trigonal ScAlP2 in P3m1
functional: WC
V/N: 23 Å³ per atom